Simulation summary

With PBEsol (partly with r²SCAN force constants) + T-matrix and Boltzmann transport, we obtain for Be replacing Ga in indium gallium zinc oxide [R3m, no. 160] (ordered host, 1×10²⁰ defects per cm³ in charge state +1, at 300 K, within the RTA, excluding free-carrier scattering) (remark: the same calculation in r2SCAN missed its lab check on dopants that give free carriers; the defect's scattering is probably a little low; the real, disordered material conducts heat much less well) a ν at 50% cumulative κL of 1.3 THz and a mean free path below which phonons carry 50% of the heat of 230 nm.
Calculations on a C interstitial defect in beta-gallium(III) oxide (defect charge +4, conc. 1E20 cm-3, temp. 300 K, relaxation-time approx., w/o free-carrier scattering) with r²SCAN + T-matrix and Boltzmann transport (remark: this method missed its lab check on dopants that give free carriers; the defect's scattering is probably a little low) yield a ν at 50% cumulative κL of 2.2 THz and a mean free path below which phonons carry 50% of the heat of 30 nm.